First-principles data

Calculations on Hf(NO3)4 adsorbed on bare Cu(111) (0.88 nm² cell) with transition-state theory on r2SCAN+rVV10 (remark: the adsorbed molecule has a nearly broken bond) yield an Arrhenius desorption activation energy of the intact molecule at 250 °C of 1.45 eV, a log10 of the pre-exponential factor for molecular desorption in s⁻¹ at 250 °C of 18.3, a log10 of the molecular desorption rate constant in s⁻¹ at 150 °C of 1.0, a log10 of the molecular desorption rate constant in s⁻¹ at 250 °C of 4.4, a log10 of the molecular desorption rate constant in s⁻¹ at 350 °C of 6.6 and a log10 of the molecular desorption rate constant in s⁻¹ at 450 °C of 8.2.

With RPBE//rev-vdW-DF2, we obtain for CO on the mixed aluminum/nickel-terminated NiAl (110) surface (remark: the same calculation in rev-vdW-DF2 missed its lab check on binding energies) a harmonic-oscillator adsorption free energy at 10 Pa, 200 °C of 0.22 eV, a harmonic-oscillator adsorption free energy at 10 Pa, 300 °C of 0.44 eV and a harmonic-oscillator adsorption free energy at 10 Pa, 400 °C of 0.67 eV.